trigonal Sn$_3$SiGe$_4$ (space group P3m1, trigonal), -1% biaxial strain in the (11-20) plane by GFN1-xTB (tight binding) (remark: without LO-TO splitting) => top zone-centre optical mode 295 cm⁻¹
tetragonal SnHfPb$_2$O$_6$ (space group I4mm, tetragonal) by SevenNet-0 (machine-learned potential) (remark: without LO-TO splitting) => top zone-centre optical mode 760 cm⁻¹